DFT results

Q: What does HSE06 give for a Na dopant on a Sn site (Na$_\text{Sn}$) in tetragonal SnSr$_{2}$O$_{4}$ (P4$_{2}$/ncm) (1/4 substitution) (remark: doubtful: it includes the strain energy of another functional's geometry)?
A: The energy of substitution is 7.5 eV.

Task: estimate the LDA result for a P dopant on an As site (P$_\text{As}$) in hexagonal Sr$_{5}$As$_{3}$H (P6$_{3}$/mcm) (1/12 substitution) (remark: doubtful: it includes the strain energy of another functional's geometry).
Answer: energy of substitution 0.2 eV

Q: What does r2SCAN+D3(BJ)-ATM+SOC give for Hf substituting for Al (site 1 of 2) in D022 NbAl3 (I4/mmm) (1 in 27)?
A: The energy of substitution is 0.9 eV.

Task: estimate the BEEF-vdW result for a Mg dopant on an Ag site (Mg$_\text{Ag}$) in trigonal Ga$_{4}$Zn$_{7}$Ag (P$\bar{3}$m1) (1/4 substitution) (remark: doubtful: it includes the strain energy of another functional's geometry).
Answer: energy of substitution -0.3 eV